[r2SCAN+rVV10] one Na atom on free-standing monolayer h-BN with a single B vacancy (remark: this method missed its lab check): adsorption energy at the most stable site, relative to the isolated atom (positive = bound) = 4.15 eV, E_TS (through-sheet penetration, free atom = 0) = -0.99 eV, ΔE at the most stable site vs. bulk Na = -3.02 eV, transition-state energy of through-layer migration, bulk sodium as reference = 0.14 eV, energy at the global minimum site vs. adatom on the pristine sheet = -4.01 eV, energy of the penetration transition state referenced to the adatom on the pristine sheet = -0.85 eV
[r2SCAN+rVV10] single Pd atom on free-standing monolayer 1H-MoSe₂ with one Se of the top layer substituted by O (remark: this method missed its lab check): adsorption energy at the most stable site, relative to the isolated atom (positive = bound) = 2.50 eV, E_TS (through-sheet penetration, free atom = 0) = 0.79 eV, ΔE at the most stable site vs. bulk Pd = 1.94 eV, transition-state energy of through-layer migration, bulk palladium as reference = 5.23 eV, energy at the global minimum site vs. adatom on the pristine sheet = -0.01 eV, energy of the penetration transition state referenced to the adatom on the pristine sheet = 3.28 eV
[rev-vdW-DF2] one Li atom on free-standing pristine monolayer 1H-NbS2 (remark: the same calculation in r2SCAN+rVV10 missed its lab check): adsorption energy at the most stable site, relative to the isolated atom (positive = bound) = 3.76 eV, E_TS (through-sheet penetration, free atom = 0) = 0.46 eV, ΔE at the most stable site vs. bulk Li = -2.20 eV, transition-state energy of through-layer migration, bulk lithium as reference = 2.02 eV
[HSE06+rVV10 on r2SCAN+rVV10 geometries] isolated Rh atom on a suspended pristine GaSe monolayer (remark: the same calculation in r2SCAN+rVV10 missed its lab check): adsorption energy at the most stable site, relative to the isolated atom (positive = bound) = 4.80 eV, E_TS (through-sheet penetration, free atom = 0) = -2.40 eV
[rev-vdW-DF2] Li adatom on a free-standing 1H-TaS₂ monolayer containing a single top-layer S vacancy (remark: the same calculation in r2SCAN+rVV10 missed its lab check): adsorption energy at the most stable site, relative to the isolated atom (positive = bound) = 3.30 eV, E_TS (through-sheet penetration, free atom = 0) = 0.43 eV, ΔE at the most stable site vs. bulk Li = -1.74 eV, transition-state energy of through-layer migration, bulk lithium as reference = 1.99 eV, energy at the global minimum site vs. adatom on the pristine sheet = 0.28 eV, energy of the penetration transition state referenced to the adatom on the pristine sheet = 4.02 eV
[RPBE on r2SCAN+rVV10 geometries] single Ag atom on freestanding graphene with a double vacancy (remark: the same calculation in r2SCAN+rVV10 missed its lab check): adsorption energy at the most stable site, relative to the isolated atom (positive = bound) = 1.15 eV, E_TS (through-sheet penetration, free atom = 0) = 0.28 eV, energy at the global minimum site vs. adatom on the pristine sheet = -1.39 eV, energy of the penetration transition state referenced to the adatom on the pristine sheet = 0.04 eV
[HSE06+rVV10 on r2SCAN+rVV10 geometries] one Re atom on a free-standing pristine PtS₂ monolayer with the octahedral 1T structure (remark: the same calculation in r2SCAN+rVV10 missed its lab check; may not be converged; a second code binds it more weakly): adsorption energy at the most stable site, relative to the isolated atom (positive = bound) = 4.33 eV, E_TS (through-sheet penetration, free atom = 0) = -2.83 eV
[HSE06+rVV10 on r2SCAN+rVV10 geometries] lone chromium atom on a free-standing one-layer 1H-MoS₂ membrane with a small pore of two neighbouring missing S columns (remark: the same calculation in r2SCAN+rVV10 missed its lab check): adsorption energy at the most stable site, relative to the isolated atom (positive = bound) = 3.19 eV, E_TS (through-sheet penetration, free atom = 0) = -0.76 eV, energy at the global minimum site vs. adatom on the pristine sheet = -1.98 eV, energy of the penetration transition state referenced to the adatom on the pristine sheet = 0.45 eV
[RPBE on r2SCAN+rVV10 geometries] one Ag atom on free-standing single-layer 1H-MoS₂ with a lone substitutional Re on one Mo position (remark: the same calculation in r2SCAN+rVV10 missed its lab check): adsorption energy at the most stable site, relative to the isolated atom (positive = bound) = 0.35 eV, E_TS (through-sheet penetration, free atom = 0) = 5.66 eV, energy at the global minimum site vs. adatom on the pristine sheet = -0.19 eV, energy of the penetration transition state referenced to the adatom on the pristine sheet = 5.82 eV
[RPBE on rescaled r2SCAN geometries] cubic Cu in Fm3̄m, Mg-C pair (Mg on Cu's site and interstitial C), supercell with 108 lattice sites (remark: not checked against measurements): E_bind for the most energetically favourable geometry found (positive if bound) = 0.117 eV
[RPBE on rescaled r2SCAN geometries] cubic Co in Fm3̄m, Mn-Mn pair (Mn on Co's site), supercell with 108 lattice sites (remark: the same calculation in r2SCAN missed its lab check on indium's pairs in Cu and Ag): E_bind for the most energetically favourable geometry found (positive if bound) = -0.011 eV
[PBEsol on rescaled r2SCAN geometries] cubic Al in Fm3̄m, F-H pair (F off-centre on a vacant Al site and interstitial H), supercell of 108 sites, d(F–H) = 2.19 Å, 2 host neighbors in common, CN(F–Al) = 3, CN(H–Al) = 4 (remark: not checked against measurements; takes r2SCAN's k-mesh correction, which is too large for this functional; may include binding to the vacancy beside F; the interaction reaches far, so further shells and periodic images may matter): binding energy of the complex (positive if association is favoured) = 0.108 eV